Simulation summary

## triclinic C₆H₉N₃S (P1̄)
r2SCAN+rVV10 shifted to the HSE06 gap results
E_onset (direct absorption, α = 1/μm): 4.02 eV
calculated absorption threshold measured from the band-gap energy: 0.28 eV
E_onset (direct absorption, α = 10/μm): 4.17 eV
absorption coefficient at 589 nm from direct transitions: 0.00 per μm
photovoltaic efficiency limit of a 0.5 μm film from direct optical transitions: 0.1 %

## C14H12F2N6O2S (P-1)
r2SCAN+rVV10 shifted to the HSE06 gap results
E_onset (direct absorption, α = 1/μm): 3.84 eV
calculated absorption threshold measured from the band-gap energy: 0.06 eV
E_onset (direct absorption, α = 10/μm): 4.73 eV
absorption coefficient at 589 nm from direct transitions: 0.00 per μm
photovoltaic efficiency limit of a 0.5 μm film from direct optical transitions: 0.2 %

## monoclinic Mg₂BN₂Br (C2/c)
r2SCAN shifted to the HSE06 gap results
E_onset (direct absorption, α = 1/μm): 5.30 eV
calculated absorption threshold measured from the band-gap energy: 0.69 eV
E_onset (direct absorption, α = 10/μm): 6.09 eV
absorption coefficient at 589 nm from direct transitions: 0.00 per μm
photovoltaic efficiency limit of a 0.5 μm film from direct optical transitions: 0.0 %

## CsK2CuO2 (I4/mmm)
r2SCAN shifted to the HSE06 gap results
E_onset (direct absorption, α = 1/μm): 3.25 eV
calculated absorption threshold measured from the band-gap energy: 0.32 eV
E_onset (direct absorption, α = 10/μm): 4.35 eV
absorption coefficient at 589 nm from direct transitions: 0.00 per μm
photovoltaic efficiency limit of a 0.5 μm film from direct optical transitions: 2.4 %

## monoclinic AcMnTeO₆ (Cc)
r2SCAN+U shifted to the HSE06 gap results
E_onset (direct absorption, α = 1/μm): 3.02 eV
calculated absorption threshold measured from the band-gap energy: 0.14 eV
E_onset (direct absorption, α = 10/μm): 4.66 eV
absorption coefficient at 589 nm from direct transitions: 0.00 per μm
photovoltaic efficiency limit of a 0.5 μm film from direct optical transitions: 3.0 %

## tetragonal CuGaCl₄ (P4̄2c)
r2SCAN shifted to the HSE06 gap results
E_onset (direct absorption, α = 1/μm): 3.89 eV
calculated absorption threshold measured from the band-gap energy: 0.10 eV
E_onset (direct absorption, α = 10/μm): 4.58 eV
absorption coefficient at 589 nm from direct transitions: 0.00 per μm
photovoltaic efficiency limit of a 0.5 μm film from direct optical transitions: 0.1 %

## trigonal Zn₂AlSb(OH)₁₂ (P3̄)
r2SCAN+rVV10 shifted to the HSE06 gap results
E_onset (direct absorption, α = 1/μm): 5.94 eV
calculated absorption threshold measured from the band-gap energy: 1.14 eV
E_onset (direct absorption, α = 10/μm): 7.39 eV
absorption coefficient at 589 nm from direct transitions: 0.00 per μm
photovoltaic efficiency limit of a 0.5 μm film from direct optical transitions: 0.0 %

## C14H26CuO20S2 (P-1)
r2SCAN+rVV10 shifted to the HSE06 gap results
E_onset (direct absorption, α = 1/μm): 5.16 eV
calculated absorption threshold measured from the band-gap energy: 1.67 eV
E_onset (direct absorption, α = 10/μm): 5.25 eV
absorption coefficient at 589 nm from direct transitions: 0.00 per μm
photovoltaic efficiency limit of a 0.5 μm film from direct optical transitions: 0.1 %

## trigonal Fr₂PaCl₆ (P3̄m1)
r2SCAN+rVV10 shifted to the HSE06 gap results
E_onset (direct absorption, α = 1/μm): 4.67 eV
calculated absorption threshold measured from the band-gap energy: 1.27 eV
E_onset (direct absorption, α = 10/μm): 6.70 eV
absorption coefficient at 589 nm from direct transitions: 0.00 per μm
photovoltaic efficiency limit of a 0.5 μm film from direct optical transitions: 0.1 %

## monoclinic TlUCl₆ (C2/m)
r2SCAN+rVV10 shifted to the HSE06 gap results
E_onset (direct absorption, α = 1/μm): 4.38 eV
calculated absorption threshold measured from the band-gap energy: 0.95 eV
E_onset (direct absorption, α = 10/μm): 4.66 eV
absorption coefficient at 589 nm from direct transitions: 0.00 per μm
photovoltaic efficiency limit of a 0.5 μm film from direct optical transitions: 0.0 %

## orthorhombic yttrium tungstate
r2SCAN shifted to the HSE06 gap results
E_onset (direct absorption, α = 1/μm): 6.27 eV
calculated absorption threshold measured from the band-gap energy: 0.10 eV
E_onset (direct absorption, α = 10/μm): 6.46 eV
absorption coefficient at 589 nm from direct transitions: 0.00 per μm
photovoltaic efficiency limit of a 0.5 μm film from direct optical transitions: 0.0 %

## orthorhombic ordered Hf₀.₅Ti₀.₅O₂ (P2₁2₁2)
r2SCAN shifted to the HSE06 gap results
E_onset (direct absorption, α = 1/μm): 4.39 eV
calculated absorption threshold measured from the band-gap energy: 0.05 eV
E_onset (direct absorption, α = 10/μm): 4.68 eV
absorption coefficient at 589 nm from direct transitions: 0.00 per μm
photovoltaic efficiency limit of a 0.5 μm film from direct optical transitions: 0.0 %